- a regular Si-Si bond with added 2 F near the interface of SiO2 on Si(001), 0.2 Å into the amorphous SiO2 from interface 2: hybrid DFT (HSE06) (remark: one site in one model; not checked against measurements) binding energy (positive if bound) relative to 2 separate atoms of interstitial F 7.0 Å into the Si (Fermi level at the VBM of Si) 2.49 eV, binding energy (positive if bound) relative to 2 separate atoms of interstitial F 7.0 Å into the Si (Fermi level at mid-gap of Si) 3.62 eV, binding energy (positive if bound) relative to 2 separate atoms of interstitial F 7.0 Å into the Si (Fermi level at the CBM of Si) 3.60 eV